{"formula": "ScLa₃O₆", "sg": "#146", "xc": "r2SCAN", "hole effective mass (harmonic mean over directions) [m_0]": 1.839, "G_Hill [GPa]": 47.31, "Hill-averaged Young's modulus [GPa]": 125.3, "mixing energy relative to La₂O₃ and Sc₂O₃ in the R-3c structure [meV per atom]": 21.99, "Poisson's ratio ν_H in the Hill approximation": 0.325, "speed of sound (longitudinal, polycrystalline) [km/s]": 5.559}
{"formula": "MgCa₂S₃", "sg": "#164", "xc": "PBEsol", "hole effective mass (harmonic mean over directions) [m_0]": 0.502, "G_Hill [GPa]": 42.49, "Hill-averaged Young's modulus [GPa]": 105.0, "elastic modulus C11 [GPa]": 119.1, "elastic modulus C12 [GPa]": 38.43}
{"formula": "RhTeBr", "sg": "#160", "xc": "LDA+U", "hole effective mass (harmonic mean over directions) [m_0]": 1.245}
{"formula": "Ga₆Te₃SeS₂", "sg": "#8", "xc": "r2SCAN+D3(BJ)", "hole effective mass (harmonic mean over directions) [m_0]": 0.424}